Calculated properties

compound, space group, system, method, result
Ca3SiGe5, R3, ε_biax = -0.8% in the (0001) plane, GGA-PBE, density of electronic states g(E) within roughly 0.2 eV on either side of the Fermi level 0.117 states/eV per atom; E_strained − E_unstrained 1.183 meV/atom; mean in-plane stress σ∥ (positive = tensile) -0.981 GPa
Co3Fe, Pm-3m, -, SCAN, density of electronic states g(E) within roughly 0.2 eV on either side of the Fermi level 0.585 states/eV per atom; average electron speed at the Fermi level 4.890 10⁵ m/s; electron spin polarization in an energy window around EF -58.36 %; max. atomic spin moment ms 2.876 Bohr magnetons